At the r2SCAN+SOC level, the (010) monoclinic Ti₂TaMo₆ surface in C2/m (13.2 Å thick film) (remark: doubtful: it includes the strain energy of another functional's geometry) shows an E_surf of 2.89 J/m².